Relaxed structures from a DFT study of Pd on Si's site at the Lomer edge dislocation in Si (Fd-3m)

They can include metastable forms and reference structures, such as a clean host or a free molecule. Learned potentials proposed many of the starting structures, and made any amorphous part.

The defect in the dipole's cell (PdSi559, charge -2), relaxed in r2SCAN:
560
Lattice="19.118 -19.3038 -1.9265 19.1181 19.3038 1.9234 0 0 15.3992" pbc="T T T"
Si 19.198 -17.246 -0.002
Si 21.214 -15.865 -0.003
Si 17.388 -15.839 -0.003
Si 15.896 -11.673 -0.002
Si 19.631 -11.734 -0.003
Si 23.473 -11.73 -0.004
Si 12.128 -11.55 -0.002
Si 25.453 -10.367 -0.004
Si 14.053 -10.284 -0.002
Si 17.786 -10.311 -0.003
Si 21.557 -10.341 -0.005
Si 8.275 -6.474 0
Si 12.124 -6.464 -0.001
Si 15.846 -6.284 -0.002
Si 19.549 -6.182 -0.005
Si 23.411 -6.167 -0.005
Si 27.366 -6.054 -0.004
Si 31.273 -6.036 -0.002
Si 10.197 -5.238 0
Si 6.491 -5.024 0
Si 13.908 -5.011 -0.001
Si 17.604 -4.788 -0.004
Si 21.415 -4.795 -0.005
Si 25.321 -4.764 -0.004
Si 33.335 -4.739 -0.001
Si 29.319 -4.575 -0.003
Si 9.009 -1.242 -0.001
Si 11.392 -1.237 0.002
Si 5.411 -0.766 0.001
Si 22.773 -0.797 -0.006
Si 1.54 -0.708 0
Si 14.988 -0.746 -0.003
Si 35.904 -0.665 -0.002
Si 26.694 -0.567 -0.003
Si 18.907 -0.53 -0.005
Si 31.961 -0.543 -0.002
Si 20.161 2.063 1.832
Si 18.847 -18.591 1.923
Si 17.578 -14.481 1.923
Si 21.395 -14.493 1.922
Si 19.531 -13.102 1.922
Si 23.398 -13.133 1.921
Si 15.825 -12.987 1.924
Si 10.195 -9.011 1.924
Si 14.06 -8.995 1.923
Si 17.791 -8.972 1.922
Si 21.56 -8.95 1.92
Si 25.454 -8.933 1.921
Si 29.313 -8.929 1.925
Si 8.259 -7.751 1.925
Si 12.129 -7.742 1.923
Si 15.905 -7.604 1.92
Si 19.639 -7.552 1.919
Si 23.481 -7.566 1.92
Si 27.386 -7.488 1.926
Si 10.202 -3.991 1.926
Si 6.587 -3.722 1.925
Si 13.824 -3.705 1.923
Si 17.437 -3.392 1.891
Si 21.256 -3.415 1.914
Si 25.215 -3.391 1.937
Si 33.463 -3.34 1.925
Si 29.321 -3.115 1.926
Si 8.511 -2.477 1.924
Si 11.892 -2.473 1.926
Si 4.987 -2.1 1.926
Si 15.423 -2.078 1.918
Si 23.157 -2.077 1.915
Si 19.272 -1.976 1.894
Si 35.569 -2.019 1.923
Si 27.083 -1.911 1.924
Si 31.568 -1.895 1.923
Si 7.939 1.897 1.924
Si 12.432 1.903 1.926
Si 3.938 2.024 1.924
Si 16.405 2.053 1.929
Si 24.083 2.056 1.895
Si 34.518 2.104 1.922
Si 27.612 2.469 1.916
Si 30.997 2.485 1.925
Si 10.189 3.114 1.925
Si 6.043 3.344 1.923
Si 14.316 3.358 1.93
Si 22.065 3.381 1.871
Si 18.228 3.487 1.931
Si 25.672 3.694 1.915
Si 32.92 3.727 1.924
Si 29.299 3.99 1.921
Si 8.256 7.485 1.924
Si 12.12 7.489 1.927
Si 16.016 7.584 1.932
Si 19.865 7.563 1.925
Si 23.601 7.611 1.922
Si 27.375 7.742 1.922
Si 10.192 8.929 1.926
Si 14.044 8.944 1.929
Si 17.943 8.958 1.928
Si 21.715 8.979 1.924
Si 25.447 9 1.925
Si 29.308 9.011 1.922
Si 23.68 12.992 1.924
Si 16.108 13.138 1.927
Si 19.973 13.107 1.925
Si 18.11 14.498 1.925
Si 21.926 14.486 1.924
Si 19.197 -17.246 3.848
Si 21.215 -15.864 3.847
Si 17.388 -15.838 3.848
Si 15.896 -11.672 3.848
Si 19.631 -11.733 3.846
Si 23.473 -11.731 3.846
Si 12.127 -11.55 3.848
Si 25.453 -10.367 3.847
Si 14.052 -10.283 3.847
Si 17.786 -10.309 3.847
Si 21.556 -10.341 3.844
Si 12.124 -6.464 3.848
Si 15.853 -6.274 3.835
Si 19.546 -6.181 3.84
Si 23.407 -6.166 3.844
Si 6.492 -5.025 3.85
Si 13.908 -5.01 3.846
Si 17.613 -4.771 3.825
Si 21.411 -4.793 3.839
Si 33.335 -4.738 3.85
Si 9.008 -1.242 3.849
Si 14.986 -0.754 3.847
Si 18.851 -0.699 3.847
Si 22.723 -0.694 3.807
Si 35.901 -0.664 3.848
Si 26.659 -0.555 3.841
Si 31.958 -0.541 3.847
Si 7.547 0.545 3.849
Si 12.846 0.556 3.849
Si 3.603 0.669 3.849
Si 16.785 0.694 3.845
Si 20.654 0.723 3.782
Si 24.516 0.756 3.84
Si 34.093 0.769 3.847
Si 28.112 1.24 3.845
Si 30.496 1.246 3.847
Si 6.171 4.743 3.848
Si 21.885 4.766 3.823
Si 25.593 5.004 3.838
Si 33.014 5.03 3.849
Si 29.305 5.239 3.845
Si 8.232 6.04 3.849
Si 19.959 6.188 3.846
Si 23.649 6.269 3.829
Si 27.375 6.462 3.844
Si 31.227 6.476 3.846
Si 21.719 10.315 3.849
Si 25.452 10.287 3.849
Si 23.609 11.677 3.849
Si 20.308 17.251 3.849
Si 8.273 -6.478 3.852
Si 27.365 -6.053 3.858
Si 31.273 -6.035 3.851
Si 10.196 -5.24 3.85
Si 25.318 -4.764 3.861
Si 29.317 -4.575 3.851
Si 11.391 -1.238 3.851
Si 5.41 -0.765 3.85
Si 1.539 -0.708 3.85
Si 10.188 4.577 3.85
Si 14.198 4.749 3.856
Si 18.076 4.828 3.868
Si 12.146 6.046 3.853
Si 16.083 6.184 3.859
Si 17.948 10.348 3.853
Si 14.048 10.376 3.853
Si 16.031 11.736 3.852
Si 19.874 11.739 3.851
Si 12.127 11.825 3.852
Si 22.117 15.842 3.85
Si 18.292 15.869 3.851
Si 18.847 -18.591 5.773
Si 17.579 -14.48 5.773
Si 21.395 -14.493 5.772
Si 19.531 -13.101 5.772
Si 23.398 -13.133 5.771
Si 15.825 -12.986 5.773
Si 10.194 -9.012 5.773
Si 14.062 -8.991 5.768
Si 17.79 -8.969 5.77
Si 21.557 -8.949 5.769
Si 25.452 -8.932 5.771
Si 29.314 -8.931 5.776
Si 8.252 -7.761 5.775
Si 12.127 -7.742 5.773
Si 15.908 -7.596 5.764
Si 23.477 -7.566 5.77
Si 19.638 -7.55 5.767
Si 27.385 -7.491 5.778
Si 10.199 -3.99 5.774
Si 6.585 -3.721 5.774
Si 13.817 -3.71 5.773
Si 17.405 -3.442 5.765
Si 21.223 -3.43 5.767
Si 25.163 -3.343 5.767
Si 33.458 -3.338 5.774
Si 29.306 -3.108 5.773
Si 8.509 -2.477 5.774
Si 11.888 -2.474 5.775
Si 4.986 -2.1 5.775
Si 15.418 -2.089 5.77
Si 19.22 -2.044 5.771
Si 23.062 -2.016 5.76
Si 35.566 -2.019 5.773
Si 27.056 -1.895 5.771
Si 31.562 -1.892 5.773
Si 7.941 1.896 5.774
Si 12.444 1.899 5.776
Si 3.939 2.024 5.774
Si 16.433 2.032 5.776
Si 20.281 2.054 5.758
Si 24.087 2.087 5.766
Si 34.518 2.104 5.772
Si 27.615 2.477 5.77
Si 30.995 2.48 5.772
Si 10.195 3.112 5.775
Si 6.045 3.344 5.773
Si 14.337 3.347 5.778
Si 18.278 3.439 5.777
Si 22.1 3.443 5.769
Si 25.685 3.711 5.77
Si 32.918 3.725 5.773
Si 29.304 3.994 5.772
Si 8.257 7.484 5.774
Si 12.123 7.486 5.778
Si 16.019 7.58 5.781
Si 19.868 7.556 5.775
Si 23.593 7.592 5.761
Si 27.373 7.739 5.77
Si 10.194 8.926 5.777
Si 14.046 8.942 5.778
Si 17.946 8.953 5.776
Si 21.716 8.974 5.772
Si 25.439 8.989 5.766
Si 29.306 9.009 5.771
Si 23.681 12.99 5.774
Si 16.108 13.138 5.777
Si 19.974 13.106 5.776
Si 18.111 14.497 5.775
Si 21.927 14.484 5.775
Si 19.198 -17.246 7.698
Si 21.215 -15.864 7.696
Si 17.388 -15.838 7.697
Si 15.896 -11.669 7.697
Si 19.629 -11.732 7.696
Si 23.471 -11.73 7.695
Si 12.131 -11.545 7.699
Si 25.451 -10.367 7.696
Si 14.057 -10.275 7.698
Si 17.786 -10.306 7.696
Si 21.554 -10.34 7.695
Si 8.272 -6.478 7.697
Si 12.122 -6.465 7.698
Si 15.841 -6.291 7.697
Si 19.543 -6.186 7.694
Si 23.402 -6.165 7.694
Si 27.35 -6.039 7.695
Si 31.269 -6.033 7.697
Si 10.194 -5.24 7.697
Si 6.49 -5.025 7.699
Si 13.906 -5.013 7.699
Si 17.596 -4.798 7.695
Si 21.407 -4.796 7.695
Si 25.292 -4.737 7.694
Si 33.332 -4.738 7.698
Si 29.31 -4.571 7.696
Si 9.007 -1.243 7.699
Si 11.391 -1.238 7.7
Si 5.41 -0.765 7.7
Si 14.987 -0.76 7.697
Si 1.539 -0.708 7.7
Si 18.843 -0.711 7.696
Si 22.712 -0.679 7.695
Si 35.901 -0.664 7.698
Si 26.653 -0.549 7.696
Si 31.956 -0.541 7.698
Si 7.547 0.545 7.699
Si 12.849 0.552 7.7
Si 3.603 0.669 7.699
Si 16.786 0.685 7.701
Si 20.645 0.711 7.7
Si 24.514 0.763 7.699
Si 34.093 0.769 7.697
Si 28.111 1.243 7.696
Si 30.495 1.247 7.698
Si 10.192 4.575 7.7
Si 6.171 4.743 7.698
Si 14.209 4.743 7.702
Si 18.094 4.805 7.702
Si 21.908 4.8 7.7
Si 25.598 5.013 7.697
Si 33.014 5.029 7.697
Si 29.309 5.242 7.698
Si 8.233 6.039 7.699
Si 12.153 6.041 7.701
Si 16.098 6.175 7.703
Si 19.962 6.189 7.702
Si 23.664 6.293 7.699
Si 27.381 6.466 7.698
Si 31.231 6.48 7.698
Si 17.949 10.344 7.702
Si 21.721 10.31 7.699
Si 25.443 10.271 7.699
Si 14.05 10.376 7.702
Si 16.033 11.735 7.701
Si 19.876 11.735 7.7
Si 23.61 11.674 7.698
Si 12.128 11.823 7.701
Si 22.116 15.843 7.699
Si 18.289 15.869 7.7
Si 20.307 17.251 7.698
Si 18.848 -18.591 9.622
Si 17.578 -14.48 9.622
Si 21.395 -14.492 9.621
Si 19.531 -13.102 9.621
Si 23.397 -13.133 9.62
Si 15.825 -12.985 9.622
Si 10.196 -9.009 9.625
Si 14.063 -8.99 9.627
Si 17.79 -8.97 9.624
Si 21.557 -8.949 9.62
Si 25.452 -8.932 9.62
Si 29.313 -8.93 9.618
Si 8.259 -7.751 9.624
Si 12.13 -7.74 9.625
Si 15.909 -7.596 9.631
Si 19.637 -7.55 9.622
Si 23.477 -7.565 9.619
Si 27.385 -7.49 9.614
Si 10.198 -3.992 9.623
Si 6.586 -3.722 9.623
Si 13.817 -3.71 9.625
Si 17.405 -3.442 9.624
Si 21.222 -3.429 9.621
Si 25.164 -3.344 9.62
Si 33.459 -3.339 9.624
Si 29.307 -3.11 9.621
Si 8.509 -2.477 9.624
Si 11.887 -2.476 9.625
Si 4.986 -2.1 9.624
Si 15.418 -2.089 9.625
Si 19.219 -2.044 9.624
Si 23.063 -2.017 9.63
Si 35.566 -2.019 9.622
Si 27.057 -1.895 9.621
Si 31.562 -1.892 9.622
Si 7.941 1.896 9.624
Si 12.444 1.899 9.624
Si 3.938 2.023 9.624
Si 16.433 2.031 9.625
Si 20.284 2.055 9.64
Si 24.087 2.088 9.63
Si 34.518 2.104 9.622
Si 27.615 2.477 9.623
Si 30.995 2.48 9.623
Si 10.195 3.112 9.625
Si 6.045 3.343 9.622
Si 14.338 3.347 9.627
Si 18.279 3.438 9.628
Si 22.101 3.444 9.633
Si 25.685 3.711 9.624
Si 32.918 3.725 9.622
Si 29.304 3.994 9.623
Si 8.256 7.484 9.623
Si 12.124 7.485 9.624
Si 16.019 7.578 9.623
Si 19.869 7.556 9.627
Si 23.592 7.591 9.637
Si 27.374 7.74 9.625
Si 10.196 8.923 9.624
Si 14.047 8.941 9.625
Si 17.946 8.953 9.628
Si 21.716 8.974 9.626
Si 25.439 8.988 9.631
Si 29.307 9.011 9.623
Si 23.68 12.99 9.622
Si 16.106 13.139 9.625
Si 19.973 13.106 9.624
Si 18.109 14.497 9.624
Si 21.926 14.485 9.623
Si 19.198 -17.246 11.547
Si 21.214 -15.864 11.546
Si 17.388 -15.839 11.547
Si 15.896 -11.672 11.548
Si 19.631 -11.733 11.546
Si 23.472 -11.731 11.545
Si 12.128 -11.549 11.549
Si 25.452 -10.367 11.545
Si 10.19 -10.293 11.549
Si 14.053 -10.283 11.549
Si 17.786 -10.31 11.548
Si 21.556 -10.341 11.545
Si 8.275 -6.474 11.55
Si 12.125 -6.463 11.55
Si 19.545 -6.181 11.549
Si 23.406 -6.166 11.544
Si 27.365 -6.053 11.535
Si 31.273 -6.036 11.546
Si 10.197 -5.237 11.55
Si 6.492 -5.024 11.549
Si 25.318 -4.764 11.529
Si 33.334 -4.738 11.548
Si 29.318 -4.576 11.544
Si 9.008 -1.243 11.549
Si 11.391 -1.238 11.55
Si 5.411 -0.765 11.549
Si 14.987 -0.754 11.548
Si 1.539 -0.708 11.549
Si 18.85 -0.698 11.547
Si 35.902 -0.665 11.547
Si 31.958 -0.542 11.548
Si 7.547 0.545 11.549
Si 3.603 0.669 11.548
Si 34.094 0.769 11.546
Si 28.113 1.24 11.548
Si 30.497 1.246 11.548
Si 10.188 4.576 11.549
Si 6.17 4.743 11.547
Si 14.198 4.748 11.547
Si 18.077 4.826 11.537
Si 33.015 5.031 11.545
Si 29.306 5.241 11.548
Si 8.231 6.04 11.548
Si 12.146 6.044 11.55
Si 16.085 6.182 11.546
Si 31.229 6.479 11.546
Si 21.719 10.316 11.549
Si 25.452 10.287 11.548
Si 14.048 10.376 11.548
Si 19.874 11.739 11.549
Si 23.61 11.677 11.548
Si 12.127 11.825 11.548
Si 22.116 15.842 11.549
Si 18.29 15.869 11.549
Si 20.307 17.251 11.548
Si 15.853 -6.274 11.56
Si 13.909 -5.01 11.552
Si 17.612 -4.771 11.565
Si 21.409 -4.793 11.55
Si 22.723 -0.694 11.582
Si 26.66 -0.555 11.551
Si 12.846 0.555 11.551
Si 16.785 0.694 11.557
Si 20.654 0.723 11.615
Si 24.517 0.755 11.556
Si 21.884 4.764 11.581
Si 25.594 5.005 11.556
Si 19.959 6.187 11.557
Si 23.649 6.268 11.57
Si 27.376 6.463 11.55
Si 17.947 10.348 11.55
Si 16.031 11.737 11.55
Si 18.848 -18.591 13.473
Si 17.579 -14.481 13.472
Si 21.395 -14.493 13.471
Si 19.532 -13.102 13.471
Si 23.397 -13.133 13.47
Si 15.825 -12.987 13.473
Si 10.195 -9.01 13.474
Si 14.059 -8.995 13.473
Si 17.791 -8.972 13.473
Si 21.559 -8.95 13.469
Si 25.454 -8.933 13.47
Si 29.313 -8.93 13.47
Si 8.258 -7.751 13.475
Si 12.129 -7.742 13.474
Si 15.905 -7.604 13.475
Si 19.639 -7.552 13.471
Si 23.48 -7.566 13.469
Si 27.386 -7.489 13.468
Si 10.203 -3.989 13.475
Si 6.587 -3.721 13.474
Si 13.824 -3.705 13.476
Si 17.436 -3.393 13.498
Si 21.255 -3.414 13.475
Si 25.215 -3.391 13.452
Si 33.463 -3.34 13.474
Si 29.32 -3.115 13.468
Si 8.511 -2.477 13.474
Si 11.892 -2.472 13.476
Si 4.987 -2.1 13.474
Si 15.423 -2.078 13.477
Si 23.157 -2.077 13.475
Si 19.27 -1.977 13.499
Si 35.568 -2.019 13.472
Si 27.083 -1.91 13.469
Si 31.568 -1.895 13.472
Si 7.939 1.897 13.474
Si 12.431 1.903 13.474
Si 3.938 2.023 13.473
Si 16.404 2.054 13.47
Si 24.084 2.056 13.501
Si 34.519 2.104 13.471
Si 27.613 2.47 13.476
Si 30.998 2.485 13.47
Si 10.189 3.114 13.474
Si 6.043 3.344 13.472
Si 14.315 3.359 13.476
Si 22.064 3.377 13.531
Si 18.232 3.484 13.474
Si 25.673 3.694 13.479
Si 32.921 3.728 13.47
Si 29.3 3.99 13.472
Si 8.256 7.485 13.472
Si 12.121 7.487 13.473
Si 16.016 7.583 13.471
Si 19.865 7.563 13.476
Si 23.601 7.611 13.475
Si 27.375 7.742 13.473
Si 10.193 8.927 13.472
Si 14.044 8.943 13.473
Si 17.943 8.958 13.475
Si 21.715 8.979 13.474
Si 25.447 9 13.472
Si 23.681 12.992 13.473
Si 16.107 13.138 13.475
Si 19.973 13.107 13.475
Si 18.11 14.498 13.474
Si 21.926 14.485 13.474
Si 20.163 2.052 13.573
Si 7.547 0.545 15.399
Si 12.844 0.56 15.4
Si 3.604 0.669 15.399
Si 16.775 0.721 15.399
Pd 20.836 0.713 15.409
Si 24.537 0.686 15.398
Si 34.095 0.769 15.396
Si 28.132 1.232 15.395
Si 30.51 1.253 15.397
Si 10.187 4.577 15.399
Si 6.17 4.743 15.398
Si 14.195 4.754 15.402
Si 18.063 4.843 15.4
Si 21.906 4.81 15.4
Si 25.597 5.009 15.397
Si 33.015 5.028 15.397
Si 29.307 5.239 15.397
Si 8.231 6.041 15.398
Si 12.144 6.048 15.401
Si 16.076 6.197 15.402
Si 19.954 6.196 15.401
Si 23.666 6.296 15.398
Si 27.379 6.463 15.397
Si 31.229 6.476 15.396
Si 17.946 10.348 15.401
Si 21.718 10.317 15.399
Si 25.451 10.287 15.398
Si 14.049 10.373 15.4
Si 16.03 11.736 15.401
Si 19.873 11.739 15.4
Si 23.609 11.678 15.398
Si 12.128 11.824 15.399
Si 22.118 15.843 15.399
Si 18.291 15.869 15.4
Si 20.308 17.251 15.398
